First-principles data

monoclinic Co₄Pd₂PtMn₂ intermetallic (C2/m) was studied in DFT (PBEsol), where its theoretical energy band gap equals 0.00 eV.
Within HSE12, trigonal Ti₉Al₃C₂N (P3̄m1) is found to have a theoretical energy band gap of 0.00 eV.
tetragonal In₂AlPAs₂ (I4̄m2) was studied in hybrid DFT (HSE06), where its theoretical energy band gap equals 1.44 eV.
The (110) surface of cubic HfPtNiIn intermetallic (F4̄3m) (thickness t = 11.3 Å) was studied in MS-PBEl, where its theoretical energy band gap equals 0.00 eV.
A (110)-oriented slab of MgCu₅ intermetallic (~10 Å thick ({311} of the parent cubic lattice), outermost Cu replaced by Pd) was studied in SOGGA, where its theoretical energy band gap equals 0.00 eV.
Within r²SCAN+D3(BJ)-ATM, orthorhombic ordered Mg₀.₅Zn₀.₅S (Pnma) is found to have a theoretical energy band gap of 3.16 eV.
Within DFT (r2SCAN), the (010) surface of orthorhombic WCrO₄ (tungsten chromium oxide) (Cmmm) (thickness t = 13.4 Å) (remark: not the ground state) is found to have a theoretical energy band gap of 0.00 eV.
Within DFT (r2SCAN), orthorhombic CoPd₅HfGe₄ (cobalt palladium hafnium germanide) (Amm2) is found to have a theoretical energy band gap of 0.00 eV.
A (112̄0)-oriented slab of Rb₂K₂BeAs₂ (rubidium potassium beryllium arsenide) (≈8-Å-thick layer, indices in the ordered crystal's lattice basis) was studied in DFT (PBEsol), where its theoretical energy band gap equals 0.27 eV.
Within DFT (r2SCAN), the (001) surface of orthorhombic FeCoNi₃ intermetallic (Cmcm) (thickness t = 13.9 Å) is found to have a theoretical energy band gap of 0.00 eV.
Within hybrid DFT (HSE06), orthorhombic MgCd₂O₃ (magnesium cadmium oxide) (Cmc2₁) is found to have a theoretical energy band gap of 2.26 eV.
The (110) surface of TaO (Pm-3m) (9.9 Å film) was studied in r²SCAN-L, where its theoretical energy band gap equals 0.00 eV.
Within PBEsol+DMFT, hexagonal La₃Rh₂NiSn₃ intermetallic (P6̄2m) is found to have a theoretical energy band gap of 0.00 eV.
Within MS-PBEl, the (110) surface of cubic RhPtGe (rhodium platinum germanide) (F4̄3m) (thickness t = 10.1 Å) is found to have a theoretical energy band gap of 0.00 eV.
The (110) surface of tetragonal La₅Cu₄Zn intermetallic (P4/mmm) (thickness t = 5.1 Å) was studied in HSEsol, where its theoretical energy band gap equals 0.00 eV.
Within hybrid DFT (HSE06), the (001) surface of monoclinic Sr₅Sn₂ intermetallic (C2/c) (thickness t = 4.2 Å) is found to have a theoretical energy band gap of 0.45 eV.